| compound | system | theory | remark | result |
|---|---|---|---|---|
| one F atom replacing one O atom in a-InGaZnO4 cooled at a rate of 270 K ps⁻¹ | site-averaged | HSE06 (relaxed in HSE06) | a learned potential made the glass; not checked against measurements; a lower hop is often missed; one hop doesn't show how mobile it is | lowest single-hop barrier (charge +1, F moves to another place) 1.32 eV |
| (H2)_i in a-InGaO (In:Ga = 1:2) | mean of void-adjacent sites | HSE06 (relaxed in HSE06) | a learned potential made the glass; not checked against measurements | lowest single-hop barrier (charge 0, H2 moves to another place) 0.91 eV |